Simulation summary

Calculations on the (001) Zr3Ge surface in P42/n, No. 86 with the study of adsorption in HSE06+D4 (starting from r²SCAN's structures) yield an adsorption energy of O by HSE06+D4 of -3.80 eV.

Calculations on the (001) AlSc2Si surface in Amm2, No. 38 with the study of adsorption in HSE06+D4 (starting from r²SCAN's structures) yield an adsorption energy of O by HSE06+D4 of -2.05 eV.

Calculations on the (0001) Ni2ScGe surface in P63/mmc, No. 194 with the study of adsorption in HSE06+D4 (starting from r²SCAN's structures) yield an adsorption energy of O by HSE06+D4 of -2.88 eV.

With the study of adsorption in HSE06+D4 (starting from r²SCAN+rVV10's structures), we obtain for the (010) Zn2CdSe3 surface in Cc, No. 9 an adsorption energy of O by HSE06+D4 of 2.38 eV, an adsorption energy of S by HSE06+D4 of 0.75 eV and an adsorption energy of O less that of S by HSE06+D4 of 1.635 eV.